DFT results

At the r²SCAN level, Ni2Li2N [P4/mmm] (remark: the magnetic order is undecided) shows a magnetic moment of 0.0 μB/atom.

According to r2SCAN+rVV10, SnIn2ZnP4 [I-42m] has a phonon thermal conductivity κ_ph in the direction where it is highest, from the Boltzmann equation with r2SCAN at room temperature of 39.73 W m⁻¹ K⁻¹.

According to r²SCAN, Sr4Ir6O19 [I23] has a ⟨σ_abs⟩/V over the 400–700 nm band for a small sphere in H₂O of 20.5 μm² per μm³.

At the r²SCAN level, Bi3AsTe6 [R3m] shows an ion-clamped dielectric constant (r²SCAN) of 24.26.

According to r²SCAN, ScTe (scandium monotelluride) [P63/mmc] has a compression modulus of 69 GPa.

According to the Boltzmann equation for a metal (r2SCAN, scaled by Ziman's formula, with PBEsol's spin-orbit correction), L12 Ir3Sc [Pm-3m] has a Ziman resistivity ρ_e-ph at T = 77 K of 4.76 μΩ·cm.

According to r2SCAN+rVV10, the (10-14) surface of Sc2N [R-3m] has a workfunction of 2.8 eV.

At the PBEsol+DMFT at 600 K with no U on the anions, paramagnetic, at long wavelengths level, FeO [C2/c] shows a zero-frequency electronic refractive index n(0) within DMFT of 2.08. Experimentally, FeO (wüstite, Fm-3m) has a refractive index of 2.32 (at 589 nm).

According to evGW0, Ba2MgS3 [Pnma] has a computed E_g of 4.2 eV.

According to Boltzmann equation in r2SCAN, BeCdS2 [Pna21] has a coherence fraction κ_C/(κ_P + κ_C) at room temperature from r2SCAN BTE calculations of 1.97 %, an anisotropy factor κ_lat(max)/κ_lat(min) at room temperature from the BTE with the r2SCAN meta-GGA of 1.20, a lowest principal lattice thermal conductivity at room temperature from the phonon Boltzmann equation with r2SCAN force constants of 6.98 W m⁻¹ K⁻¹, a r2SCAN BTE mode-averaged phonon linewidth normalized by frequency at room temperature of 1.19 % and an average κ_L (r2SCAN, 300 K) of 7.67 W m⁻¹ K⁻¹.

According to HSE, InCuBaF7 [C2/c] has a cutoff MFP giving half of the total lattice thermal conductivity at room temperature by the BTE with the HSE06 hybrid functional of 6.9 nm and a fraction of the scattering of heat-carrying phonons arising from four-phonon (4ph) processes in an HSE06 Boltzmann transport calculation at room temperature of 23.2 %.

According to HSE, La2O2Te [I4/mmm] has a computed direct gap E_g^dir of 3.08 eV.

At the r2SCANh, of the electrons alone, at long wavelengths level, SnZn2SiAs4 [I-4] shows a birefringence δ of 0.017 and a refractive index of 3.319.

According to r²SCAN, HgY2O4 [P-3m1] has an ion-clamped dielectric constant (r²SCAN) of 4.15.

At the r²SCAN level, the (001) surface of ZrSc4N5 [I4/mmm] shows a workfunction of 2.6 eV.

At the r²SCAN level, SnSc3N [Pm-3m] shows a minimum over directions of the r2SCAN phonon-limited resistivity ρ at room temperature of 33.52 μΩ·cm, a ρ_max/ρ_min over crystal directions in r2SCAN of 1.00, a r2SCAN electron-phonon resistivity at 77 K in the Ziman approximation of 3.80 μΩ·cm, a phonon-limited (1/ρ)(dρ/dT) at room temperature from r2SCAN of 0.395 % per K, a r2SCAN Drude scattering time τ at room temperature of 10.6 fs and a ħω_p (r²SCAN) of 3.71 eV.

According to r2SCAN+U, NiGeTeO6 [P42nm] has an E_f of -1.5 eV per atom.

According to r2SCAN+rVV10, the (0001) surface of Sb2SeBr [R-3m] has a surface formation energy of 0.1 J m⁻².

At the r2SCAN+rVV10 level, the (12-32) surface of Bi3OTe3 [P63/m] shows a surface formation energy of 0.4 J m⁻².

At the Boltzmann equation in r2SCAN+U+rVV10, with H's mass set to 19 level, GdH2Br [R-3m] (temperature: 300, mass of: H, mass: 19.0) (remark: without scattering by spins) shows a b-axis κ_L at room temperature (r2SCAN+U, phonon BTE, one element's mass altered) of 6.10 W m⁻¹ K⁻¹ and a r²SCAN+U Boltzmann transport lattice thermal conductivity κ_lat along c at room temperature with one element assigned a different mass of 1.36 W m⁻¹ K⁻¹.

According to r²SCAN, Sn2Te3 [Pnma] has a compression modulus of 18 GPa.

According to HSE, α-Y2Si2O7 [P-1] has a computed direct gap E_g^dir of 6.68 eV.

According to vdW-DF-cx, Y2SeS2 [Immm] has a D_calc of 3.97 g/cm³ and a formation energy with respect to competing phases of 52 meV atom⁻¹.

At the r2SCAN, harmonic level, AlSc3O6 [R-3] shows a lowest Γ-point optical phonon frequency (r2SCAN, negative if imaginary) of 175 1/cm, a highest Γ-point phonon frequency without LO-TO splitting (r2SCAN) of 709 1/cm, a softest cell-doubling zone-boundary phonon in r2SCAN (imaginary frequencies given as negative) of 120 1/cm, a frequency of the most unstable phonon mode from r2SCAN (negative, or 0 if all modes are stable) of 0 1/cm, an upper limit of the r2SCAN phonon spectrum of 762 1/cm and a mode-averaged phonon frequency ω_avg from the r2SCAN meta-GGA of 407 1/cm.